Calculated properties

With PET-MAD-S 1.6 (machine-learned potential), we obtain for AsGaInSb (Pmm2) ((001) biaxial strain, ε = +3%) a strain-induced change in total energy of 11.66 meV atom⁻¹ and an average of the two in-plane principal stresses (tension taken as positive) of 2.119 GPa.

With EAM (force field), we obtain for ReW3 (Immm) (uniaxially strained by +1.5% along [001]) a strain-induced change in total energy of 4.455 meV atom⁻¹ and an axial stress under uniaxial loading (tensile positive) of 6.334 GPa.

With PBEsol, we obtain for Bi2Ga4PSb (I-42m) (uniaxially strained by +3% along [001]) a strain-induced change in total energy of 4.032 meV atom⁻¹ and an axial stress under uniaxial loading (tensile positive) of 1.655 GPa.

With PET-OMat-S (machine-learned potential), we obtain for CoNiRuSi6 (P3m1) (+3% equibiaxial strain in (0001), other strain components zero) a strain-induced change in total energy of 22.91 meV atom⁻¹ and an average of the two in-plane principal stresses (tension taken as positive) of 8.217 GPa.

With PET-OMAD-S (machine-learned potential), we obtain for Al3Ga (C2/m) ((001) biaxial strain, ε = -3%) a strain-induced change in total energy of 9.055 meV atom⁻¹ and an average of the two in-plane principal stresses (tension taken as positive) of -2.956 GPa.

With MACE-MPA-0 (machine-learned potential), we obtain for CMnOSi (Cm) ((001) biaxial strain, ε = -0.75%) a strain-induced change in total energy of 1.194 meV atom⁻¹ and an average of the two in-plane principal stresses (tension taken as positive) of -2.170 GPa.

Calculations on Pd5Hg (P3m1) (-1% biaxial strain in the (11-20) plane) with PBE yield a strain-induced change in total energy of 1.232 meV atom⁻¹ and an average of the two in-plane principal stresses (tension taken as positive) of -1.322 GPa.

With EAM (force field), we obtain for Co3Cu4Ni (C2) ((100) biaxial strain, ε = -1%) a strain-induced change in total energy of 2.355 meV atom⁻¹ and an average of the two in-plane principal stresses (tension taken as positive) of -3.428 GPa.

Calculations on MoSeTe3W (P3m1) ((0001) biaxial strain, ε = -2%) with rev-vdW-DF2 yield a strain-induced change in total energy of 10.67 meV atom⁻¹ and an average of the two in-plane principal stresses (tension taken as positive) of -3.596 GPa.

Calculations on AsIMg2 (R3m) ((0001) biaxial strain, ε = +1.5%) with LDA yield a strain-induced change in total energy of 3.497 meV atom⁻¹ and an average of the two in-plane principal stresses (tension taken as positive) of 1.192 GPa.

With EAM (force field), we obtain for Cu3Pt (C2/m) (+6.75% [100]/[010] shear strain) a strain-induced change in total energy of 6.453 meV atom⁻¹ and a shearing stress (τ) of 2.608 GPa.

Calculations on Co2Ni3Si10 (I4/mmm) ((001) biaxial strain, ε = -3%) with GFN1-xTB (tight binding) yield a strain-induced change in total energy of 2.051 meV atom⁻¹ and an average of the two in-plane principal stresses (tension taken as positive) of -0.216 GPa.

Calculations on AuSbSn8 (C222) ((001) biaxial strain, ε = +1.5%) with PET-OMAD-S (machine-learned potential) yield a strain-induced change in total energy of 1.928 meV atom⁻¹ and an average of the two in-plane principal stresses (tension taken as positive) of 0.745 GPa.

Calculations on Ge5Si3 (Cm) (uniaxially strained by -3% along [010]) with Tersoff (force field) yield a strain-induced change in total energy of 8.671 meV atom⁻¹ and an axial stress under uniaxial loading (tensile positive) of -4.200 GPa.

With PBEsol, we obtain for Cu3In2O6Sc (C2/m) (uniaxially strained by +0.5% along [010]) a strain-induced change in total energy of 0.112 meV atom⁻¹ and an axial stress under uniaxial loading (tensile positive) of 0.707 GPa.

Calculations on GeSi (Imm2) (uniaxially strained by +0.8% along [100]) with PET-MAD-S 1.6 (machine-learned potential) yield a strain-induced change in total energy of 0.529 meV atom⁻¹ and an axial stress under uniaxial loading (tensile positive) of 0.979 GPa.